Computed values

BaAl2As2 [R-3m] by MACE-MPA-0 (machine-learned potential) => formation energy -0.60 eV/atom
NaAgO2 [C2/m] by MS-PBEl => formation energy -0.69 eV/atom
Hg4SSe2Te [P2/m] by DFT-PBEsol => formation energy -0.07 eV/atom
Ba2SrMg2Bi4 [C2/m] by DFT-PBEsol => formation energy -0.77 eV/atom
Zr2WTiSi4 [Pm] by MACE-MPA-0 (machine-learned potential) => formation energy -0.65 eV/atom
WIr3O8 [R-3] by SOGGA => formation energy -1.09 eV/atom
Nb3RuCN2 [Imm2] by r²SCAN+SOC => formation energy -0.67 eV/atom
AgRbBi2S4 [C2] by DFT-HSE06 => formation energy -0.49 eV/atom
CuNb3O8 [C2/c] by DFT-PBEsol => formation energy -2.39 eV/atom
YAlO3 (yttrium orthoaluminate) [P21/m] by MACE-MPA-0 (machine-learned potential) => formation energy -3.44 eV/atom; vs experiment: YAlO3 (perovskite, Pnma): formation enthalpy = -1813.4 kJ/mol (298 K)
NaAlSeS [C2] by DFT-r2SCAN => formation energy -1.31 eV/atom
TaMo3 [Fm-3m] by RPA@r²SCAN => formation energy -0.12 eV/atom
BaAu2B2 [I4/mmm] by DFT-HSE06 (remark: doubtful: it includes the strain energy of another functional's geometry) => formation energy 0.35 eV/atom
TiTa4Mo [C2/m] by PET-OMat-S (machine-learned potential) => formation energy -0.04 eV/atom
CaCuSn [P4/nmm] by PET-OMat-S (machine-learned potential) => formation energy -0.43 eV/atom
Mg3Zn2Se5 [C2/m] by DFT-r2SCAN => formation energy -1.07 eV/atom